Simulation summary

compound, system, functional, remark, IR band intensity per simulation cell (electric field along the surface normal) [km/mol]
"SiO₂(101) (α-cristobalite, 4.9 single silanols/nm²)", "band of the O-H stretch of weakly hydrogen-bonded OH bonded to Si (2 modes per cell) at the reacting site after the step O-SiMe3* + ZrCl4 → O-ZrCl3* + SiMe3Cl (earlier: SiMe3(NMe2) binds at O-H and loses NMe2 as HNMe2), 1.6 nm² cell", r2SCAN+rVV10, not checked against measurements; the product may have lower forms, 81